Simulation summary

AlN(0001) with a mixed 3:1 NH$_{2}$:NH$_{3}$ termination, one group on every top Al atom, reaction N-H* + HfCpCl3 → N-Hf(C5H5)Cl2* + HCl (HfCpCl3 = trichloro(cyclopentadienyl)hafnium), 1.00 nm² slab cell, gas phase at 10 Pa by transition-state theory on r2SCAN+rVV10 (remark: this method missed its lab check on sticking probabilities; the adsorbed by-product has given its proton to another atom; the polar slab has an unscreened field) => log10 of the reverse rate constant in s⁻¹ (250 °C) 9.2
(111) surface of silicon with one H atop every top-layer Si atom, etch step (*Si)SiHCl2 + H(g) → *Si• + SiH2Cl2(g) (H• breaking the last Si-Si back bond), 1.15 nm² surface cell by RPBE//r2SCAN+rVV10 (remark: not checked against measurements) => reaction energy (from the separated reactants to the separated products) -1.47 eV, reaction energy (from the separated reactants to the adsorbed products, before desorption) -1.32 eV, desorption energy of the gaseous product -0.15 eV
amorphous SiO$_{2}$ with 4.1 OH/nm², reaction O-H* + HfCp(NMe2)3 → O-Hf(C5H5)(NMe2)2* + HNMe2 (HfCp(NMe2)3 = (cyclopentadienyl)tris(dimethylamido)hafnium) at a full inhibitor layer of trimethoxy(propyl)silane (bound by Si(nPr)(OMe)3 + H* → SiC5H13O2* + CH4O; 2.8 per nm²), 1.45 nm² supercell by HSE06-D3(BJ)//r2SCAN+rVV10 (remark: not checked against measurements; a spectator ligand has slipped on or left its metal; one patch of a glass that a learned potential made; the slab has a lower form) => reaction energy (from the separated reactants to the adsorbed products) 2.44 eV
gaseous Co(tBu-dad)⁺, triplet, cation of: (1,4-di-tert-butyl-1,4-diazabutadiene)cobalt by ωB97X-D3(BJ) => Co-N distance (center to ligand) 2.018 Å, N-Co-N angle 83 degrees
a Si vacancy near the interface of SiO2 on Si(110), 4.7 Å into the Si from interface 1, at a site bonded to 4 Si by TASK (remark: one site in one model; a nearby site is lower; a lower state of another sort isn't counted; the same calculation in HSE06 missed its lab check) => effective correlation energy U (charge +1) 0.19 eV, effective correlation energy U (charge 0) 0.88 eV
O vacancy at the 180° domain boundary on the (100) plane in polar Pca2₁ Hf$_{0.5}$Zr$_{0.5}$O$_{2}$, tetragonal mode preserved across the wall, polar layers in registry, layered cation order along c, q = 0, defect at (0.25, 0.75, 0.25) in the nonpolar parent cell, 3-fold coordinated O site, one defect per 51 Å² of wall, wall motion with O remaining in its cation tetrahedron by PBEsol on r2SCAN+rVV10 geometries (remark: not checked against measurements; the wall slides freely from some places; the fixed cell favours places midway through a step; depends on the cell's width) => barrier for the wall to step through the defect (easier direction) 0.060 eV, barrier for the wall to step through the defect (harder direction) 0.062 eV, highest overall climb for the wall to pass the defect (easier direction) 0.385 eV, highest overall climb for the wall to pass the defect (harder direction) 0.391 eV
free-standing (100) film of 6 cation layers cut from body-centred tetragonal (P42/mnm) GaN, hkl relative to a 5.5 Å × 5.5 Å × 3.2 Å cell, unpassivated by r2SCAN+rVV10 (remark: not checked against measurements) => effective coordination number in cation layer 1 (counted from the surface, mean of both faces) 3.4, effective coordination number in cation layer 2 (counted from the surface, mean of both faces) 3.9, effective coordination number in cation layer 3 (counted from the surface, mean of both faces) 4.0
S at the coincidence interface of Ir(111) with Ti(0001), substituting for Ir 1.6 Å from the interface plane, one solute atom per 1.02 nm², matched at 16:13 surface cells, rotated by 13.9°, Ti strained by 2.7% and 2.7% by r2SCAN meta-GGA (remark: not checked against measurements; an idealized interface, with no sites tried inside the Ti; the interface's composition is only metastable; a lower structure may exist; a lower, rearranged form isn't counted) => segregation energy from a substitutional site in bulk Ir (negative if bound) -1.56 eV
organosilicate glass (SiCOH) with CH2 as a quarter of its bridges (modelled as Si32C16O48H32), reaction Si-O + H2 → Si-H + H-O of one molecule with one Si-O bond, lowest found in a search over such bonds by r2SCAN+rVV10 (remark: barely checked against measurements; the glass is a bond-switching model; probably about 0.2 eV too low, to judge by coupled cluster on molecules) => transition-state energy (relative to the free gas and the empty glass) 2.17 eV
amorphous In-Ga-O with In:Ga = 1:1, Ga atom (bonded to 5 O; 3.78 Å from the defect) at an O vacancy (charge 0; the missing O was bonded to 1 In and 2 Ga; nearest metals Ga at 1.5 Å, Ga at 1.6 Å, In at 2.3 Å, In at 3.5 Å and Ga at 3.6 Å) by HSE06 on r2SCAN geometries (remark: such values missed their lab check; a learned potential made the glass; includes a lasting rearrangement of the glass) => quadrupole coupling C_Q of ⁷¹Ga 13.7 MHz
La,Nb-codoped polar orthorhombic HfO$_{2}$ (Pca2₁) with 12.5% La and 12.5% Nb on the cation sites, relaxed lattice parameters and positions (zero stress), one Hf$_{24}$La$_{4}$Nb$_{4}$O$_{64}$ SQS, no configurational averaging by DFT-LDA => mean static permittivity (at fixed strain) 27.2, static permittivity along the long axis a (at fixed strain) 22.7, static permittivity along b (at fixed strain) 28.5, static permittivity along the polar axis c (at fixed strain) 30.6
aqueous Ge-H hydrolysis of the SiGe model cluster Ge(SiH$_{3}$)$_{3}$-H by H2O, +3 explicit H2O, pure H2O, direct, no adduct by ωB97M-V/SMD//B3LYP-D4 (remark: this method missed its lab check; the change with temperature is unreliable; ωB97M-V's barriers for Ge and SiGe are far above those from measured etch rates) => Gibbs energy barrier at 80 °C (largest rise from the reactants or any minimum reached first) 204.6 kJ/mol, log10 of the Eyring rate per bond in s⁻¹ (80 °C, in pure water) -17.4, Gibbs energy barrier at 160 °C (largest rise from the reactants or any minimum reached first) 216.4 kJ/mol, log10 of the Eyring rate per bond in s⁻¹ (160 °C, in pure water) -13.1
HfBr$_{3}$* → HfBr$_{2}$* + Br* on Hf/N-terminated HfN(100) by optB88-vdW//rev-vdW-DF2 (remark: this method puts whole depositions too far uphill; the program warned about an electronic state) => reaction energy (each species adsorbed separately) -0.18 eV
Mg-Si co-doped h-BN-like GaN (12.5% Mg, 12.5% Si of cation sites), constrained to be planar, relaxed lattice parameters and positions (zero stress), one Ga$_{36}$Mg$_{6}$Si$_{6}$N$_{48}$ SQS, no configurational averaging by r2SCAN meta-GGA (remark: not checked against measurements) => energy relative to the wurtzite phase 432.9 meV per formula unit
a-InGaZnO$_{4}$ (low density, 5.53 g/cc), O atom (bonded to 1 In and 2 Ga; 3.45 Å from the defect) at interstitial H (charge -1; as a hydroxyl; nearest metals Zn at 2.4 Å, Zn at 2.5 Å, Zn at 2.6 Å, In at 3.3 Å and Ga at 3.4 Å) by r2SCAN meta-GGA (remark: such values missed their lab check; a learned potential made the glass; it may ionize in a larger cell; metals trap two of the electrons, and in HSE06 such forms are almost never as stable as charge +1; includes a lasting rearrangement of the glass; the sign means little, as η is near 1) => quadrupole coupling C_Q of ¹⁷O 4.44 MHz, field-gradient asymmetry η 0.90
IrF(ads) → Ir(ads) + F(ads) on I-covered Ir(111) (2.9 I atoms/nm²), surface cell area 1.03 nm² by optB88-vdW//rev-vdW-DF2 (remark: this method puts whole depositions too far uphill) => reaction energy (each species adsorbed separately) 0.72 eV